Simulation summary

loss of one H atom from adsorbed AlH(CH$_{3}$)$_{2}$ to the surface, forming Al(CH$_{3}$)$_{2}$* and H*, on Al-terminated CuAl$_{2}$(001) (θ phase) was studied in harmonic transition-state theory on optB88-vdW//rev-vdW-DF2 (remark: the same calculation in rev-vdW-DF2 missed its lab check on barriers), where its log10(k$_{f}$/s⁻¹) at 200 °C equals 7.5, its log10(k$_{f}$/s⁻¹) at 300 °C equals 8.4, its log10(k$_{f}$/s⁻¹) at 400 °C equals 9.1, its base-10 logarithm of the per-site reverse rate constant in s⁻¹ at 300 °C and unit coverages equals 13.1 and its log10 of the reaction probability per gas-surface collision at 300 °C equals 0.0. C2 on Al-terminated γ-TiAl(110) was studied in rev-vdW-DF2 (remark: this method missed its lab check), where its formation energy relative to CH$_{4}$(g) and H$_{2}$(g) equals 2.85 eV. The band of the symmetric C-H stretch of CH3 bonded to Si (3 modes per cell) at the reacting site after the step SiMe3(NMe2) → SiMe3* + NMe2* on bare α-Al2O3(0001) (1.4 nm² cell) was studied in rev-vdW-DF2 (remark: not checked against measurements; the product may have lower forms), where its per-cell infrared absorption intensity for light polarized normal to the surface equals 14 km/mol. A defect pair of Al substituting for Ga and interstitial N in wurtzite GaN (charge +1, spin 1, about Cs symmetry, nucleus: N with 1 N at 1.26 Å and 2 Ga at 1.96 Å, part of the defect and with the most spin) was studied in HSE06, where its l = 1 component of the spin population in the atom's PAW sphere equals 0.553 electrons. The reaction O-SiMe3* + AlCl3 → O-AlCl2* + SiMe3Cl (inhibitor's displacement; following O-H* + SiMe3(NMe2) → O-SiMe3* + HNMe2; the grafted Si is bonded to one O of the surface) on α-cristobalite SiO$_{2}$(101) surface with a single-silanol density of 4.9 nm⁻² (slab model with a 1.63 nm² lateral cell) was studied in r²SCAN+rVV10, where its ΔE$_{ZPE}$ of adsorption, prior to reaction equals 0.03 eV. Within HISS, interstitial Rh in monoclinic HfO2 in P21/c (net spin 1 μB at charge +2 and 0 μB at charge +1) (remark: the host also self-traps holes; such values missed their lab check) is found to have an emission linewidth at 0 K for hole capture by the +1 charge state of 0.49 eV. Within ωB97M-V//ωB97X-D3(BJ), the gas-phase dissociative ionization e⁻ + S(OH)(OiPr) → S(OH)⁺ + OiPr + 2 e⁻ (remark: not checked against measurements) is found to have a thermochemical threshold at 0 K of 12.25 eV. nucleophilic cleavage of the Si–Br bond in SiH$_{2}$(SiH$_{3}$)–Br (a cluster model for Si following a halogen etch) by the F⁻ anion in aqueous media (with 3 extra explicit water molecules and 1 M etchant, via an associative route) was studied in LC-ωPBE-D3(BJ)/SMD//B3LYP-D4 (remark: this method missed its lab check; no saddle was found, so a constrained structure stands in for it), where its first transition-state free energy referenced to the reactants at infinite separation (silicon–fluorine bond formation, 25 °C) equals 31.8 kJ/mol and its Gibbs energy of the Si–Br cleavage transition state (TS2) at 25 °C measured from the reactants at infinite separation equals 2.1 kJ/mol.